DFT results

At the HSE06@PBE level, a two-dimensional crystal of ZnI2 (zinc(II) iodide) [P42/nmc] (2-layer stack) shows an ionization energy of 6.58 eV.
At the HSE06@PBE level, In2GaP3 (11-20) [P3m1] (thickness t = 8.1 Å) shows an ionization energy of 5.70 eV.
At the WC level, the (11-20) surface of HgZnTe2 [R3m] (6.7 Å film) shows an ionization energy of 5.09 eV.
According to r²SCAN+D4, a sheet of In3GaSe4 [Pm] (2 layers) (remark: doubtful) has an ionization energy of 5.97 eV.